First-principles data

| formula | theory | shortest distance to an W atom at the transition state of the lowest-barrier hop [Å] | height above the topmost atom of the clean surface at the saddle point of the lowest-barrier hop [Å] | Bader charge at the saddle point of the lowest-barrier hop [e] | adatom local spin magnetic moment, magnitude, by Hirshfeld analysis at the saddle of the minimum-barrier hop [μ_B] |
|---|---|---|---|---|---|
| adsorbed Ni monomer on W(110) stretched biaxially by 1.5% | r²SCAN+rVV10 | 2.34 | 1.83 | -0.34 | 0.00 |